Calculated properties

| crystal | symmetry | system | theory | remark | ²⁹Si isotropic hyperfine coupling constant [MHz] | axial component b of the ²⁹Si hyperfine tensor (A∥ = a + 2b) [MHz] |
|---|---|---|---|---|---|---|
| 4H-silicon carbide | - | complex of vanadium substituting for silicon and the carbon self-interstitial, 4H polytype, charge +2, spin 1/2, on the quasi-cubic site of Si, about Cs symmetry, nucleus: Si with 4 C at 1.87 to 1.88 Å, 3.27 Å from the atom with the most spin, mean of 2 alike | HSE06 | the isotropic part lacks core polarization | -20.3 | -1.84 |
| diamond cubic silicon | No. 227 | complex of gold on a lattice site and indium on a lattice site ($\mathrm{Au_{Si}}$–$\mathrm{In_{Si}}$), charge -1, spin 1/2, about Cs symmetry, nucleus: Si with 4 Si at 2.32 to 2.36 Å, 4.7 Å from the atom with the most spin, mean of 2 alike | PBEsol on HSE06 geometries | the isotropic part lacks core polarization | -14.5 | -2.23 |